Computed values

r²SCAN run on trigonal lithium zirconium chloride (#162) finished: crystal density = 2.68 g/cc, E_hull (compound itself excluded from the hull) = 30 meV per atom, E_coh = 3.93 eV per atom [measured: Li2ZrCl6 (phase not stated): density 2.5 g/cm³ (298 K)]
rev-vdW-DF2 run on CaGa2P2 (P63/mmc) finished: crystal density = 3.81 g/cc, E_hull (compound itself excluded from the hull) = -43 meV per atom [measured: density 3.853 g/cm³ (hexagonal, single crystal, 200 K, X-ray density)]
r²SCAN+rVV10 run on cubic cesium hexachlororhenate (#225) finished: crystal density = 4.20 g/cc, E_hull (compound itself excluded from the hull) = -134 meV per atom, E_coh = 3.65 eV per atom
r²SCAN run on rhombohedral Zr4C3N (#166) finished: crystal density = 6.70 g/cc, E_hull (compound itself excluded from the hull) = 7 meV per atom, E_coh = 7.58 eV per atom, N(EF) = 0.14 per eV per atom
r²SCAN+rVV10 run on Y3SiTe2 (Immm) finished: crystal density = 5.48 g/cc, E_hull (compound itself excluded from the hull) = 20 meV per atom, E_coh = 5.25 eV per atom, N(EF) = 0.33 per eV per atom
r²SCAN+rVV10 run on orthorhombic K4GeSe4 (#62) finished: crystal density = 2.95 g/cc, E_hull (compound itself excluded from the hull) = 84 meV per atom, E_coh = 3.17 eV per atom [measured: K4GeSe4 (cubic): density 3.155 g/cm³ (203 K, calculated from X-ray cell)]
GGA-PBEsol run on zinc-blende iron mononitride (#216) finished: crystal density = 6.38 g/cc, E_hull (compound itself excluded from the hull) = -160 meV per atom, N(EF) = 0.62 per eV per atom
r²SCAN run on tetragonal Sc2Ni2Sn intermetallic (#127) finished: crystal density = 6.43 g/cc, E_hull (compound itself excluded from the hull) = 8 meV per atom, E_coh = 4.72 eV per atom, N(EF) = 0.69 per eV per atom
r²SCAN run on monoclinic HfSi2O6 (#15) finished: crystal density = 4.82 g/cc, E_hull (compound itself excluded from the hull) = 50 meV per atom, E_coh = 6.90 eV per atom
r²SCAN+U+rVV10 run on Ag2CuCoO4 (P2/m) finished: crystal density = 7.49 g/cc, E_hull (compound itself excluded from the hull) = 11 meV per atom
r²SCAN+U run on Sr5Cr5O14 (Cm) finished: crystal density = 5.07 g/cc, E_hull (compound itself excluded from the hull) = 15 meV per atom, N(EF) = 0.32 per eV per atom
r²SCAN run on orthorhombic silver zinc indium sulfide (AgZn2InS4) (#31) finished: crystal density = 4.56 g/cc, E_hull (compound itself excluded from the hull) = 14 meV per atom, E_coh = 3.25 eV per atom
r²SCAN run on hexagonal SrZnOTe (#186) finished: crystal density = 5.25 g/cc, E_hull (compound itself excluded from the hull) = 12 meV per atom, E_coh = 3.92 eV per atom
GGA-PBEsol run on Heusler ScPd2In (Fm-3m) finished: crystal density = 9.08 g/cc, E_hull (compound itself excluded from the hull) = -49 meV per atom, N(EF) = 0.50 per eV per atom
rev-vdW-DF2 run on trigonal tin telluride (Sn2Te3) (#164) finished: crystal density = 6.45 g/cc, E_hull (compound itself excluded from the hull) = 31 meV per atom, N(EF) = 0.41 per eV per atom
r²SCAN+rVV10 run on orthorhombic magnesium phosphide (MgP2) (#33) finished: crystal density = 2.08 g/cc, E_hull (compound itself excluded from the hull) = 78 meV per atom, E_coh = 3.43 eV per atom
r²SCAN+U run on cubic strontium vanadium oxide (Sr3V5O12) (#230) finished: crystal density = 4.57 g/cc, E_hull (compound itself excluded from the hull) = 32 meV per atom
r²SCAN run on calcium metagermanate perovskite (#62) finished: crystal density = 5.15 g/cc, E_hull (compound itself excluded from the hull) = 65 meV per atom, E_coh = 5.37 eV per atom [measured: density 5.17 g/cm³ (perovskite)]
HSE run on CaFe2O4-type BaDy2S4 finished: crystal density = 5.46 g/cc, E_hull (compound itself excluded from the hull) = -63 meV per atom [measured: density 5.46 g/cm³ (CaFe2O4 type, pycnometry)]
r²SCAN run on orthorhombic barium titanium sulfide (Ba2TiS4) (#62) finished: crystal density = 3.83 g/cc, E_hull (compound itself excluded from the hull) = -15 meV per atom, E_coh = 5.06 eV per atom
r²SCAN+rVV10 run on L12 Pt3Sn (#221) finished: crystal density = 18.08 g/cc, E_hull (compound itself excluded from the hull) = -62 meV per atom, E_coh = 5.81 eV per atom, N(EF) = 0.30 per eV per atom
r²SCAN run on monoclinic copper zinc indium sulfide (Cu2ZnIn2S5) (#8) finished: crystal density = 4.63 g/cc, E_hull (compound itself excluded from the hull) = 12 meV per atom, E_coh = 3.58 eV per atom
r²SCAN run on monoclinic CaMg(PO4)F (#15) finished: crystal density = 3.26 g/cc, E_hull (compound itself excluded from the hull) = -6 meV per atom, E_coh = 5.66 eV per atom [measured: density 3.248 g/cm³ (isokite, from X-ray cell)]
r²SCAN+rVV10 run on triclinic bismuth oxide (Bi4O7) (#2) finished: crystal density = 9.32 g/cc, E_hull (compound itself excluded from the hull) = -9 meV per atom, E_coh = 4.00 eV per atom
r²SCAN+rVV10 run on tetragonal Y4CBi2 (#139) finished: crystal density = 7.07 g/cc, E_hull (compound itself excluded from the hull) = 6 meV per atom, E_coh = 5.15 eV per atom, N(EF) = 0.75 per eV per atom
r²SCAN+rVV10 run on rhombohedral CdInSbS (#160) finished: crystal density = 5.28 g/cc, E_hull (compound itself excluded from the hull) = 70 meV per atom, E_coh = 2.89 eV per atom, N(EF) = 0.01 per eV per atom
r²SCAN run on 4H-cadmium telluride (#186) finished: crystal density = 5.66 g/cc, E_hull (compound itself excluded from the hull) = -335 meV per atom, E_coh = 2.24 eV per atom [measured: CdTe (F-43m): cohesive energy 96 kcal/mol, or 2.08 eV per atom (four-coordinate structure); CdTe (cubic, F-43m): density 5.86 g/cm³]
r²SCAN+rVV10 run on rhombohedral bismuth selenide (Bi3Se4) (#166) finished: crystal density = 7.69 g/cc, E_hull (compound itself excluded from the hull) = 76 meV per atom, E_coh = 2.98 eV per atom, N(EF) = 0.37 per eV per atom
r²SCAN run on hexagonal Y8Sc7Ga intermetallic (#187) finished: crystal density = 4.03 g/cc, E_hull (compound itself excluded from the hull) = 133 meV per atom, E_coh = 3.97 eV per atom, N(EF) = 0.93 per eV per atom
r²SCAN run on Li2In5 (P4/mbm) finished: crystal density = 6.11 g/cc, E_hull (compound itself excluded from the hull) = 24 meV per atom, E_coh = 2.37 eV per atom, N(EF) = 0.36 per eV per atom
r²SCAN run on La2SbS5 (Pbam) finished: crystal density = 5.05 g/cc, E_hull (compound itself excluded from the hull) = 10 meV per atom, E_coh = 4.81 eV per atom, N(EF) = 0.19 per eV per atom
r²SCAN+rVV10 run on cubic scandium gallium carbide (Sc3GaC) (#221) finished: crystal density = 4.06 g/cc, E_hull (compound itself excluded from the hull) = -150 meV per atom, E_coh = 5.48 eV per atom, N(EF) = 0.07 per eV per atom